Computed values

With B3LYP, we obtain for ordered Cd$_{0.4}$Zn$_{0.6}$Se$_{0.4}$Te$_{0.6}$ [Cm, monoclinic] a theoretical E$_{gap}$ of 1.86 eV.
With DFT-PBEsol, we obtain for VFeSb [F-43m, cubic] (at the lattice parameters of NbFeSb) a highest spin moment of any atom of 0.000 μ_B, a ν (Hill average) of 0.318, a longitudinal sound velocity v$_{l}$ (polycrystalline) of 4.997 km/s, a shear sound speed (polycrystalline) of 2.580 km/s and a Debye temperature (elastic) of 334.4 K.